rhombohedral Bi2PoSe2 in R3m | r2SCAN+rVV10 (remark: doubtful: it includes the strain energy of another functional's geometry) | heat of formation -0.36 eV per atom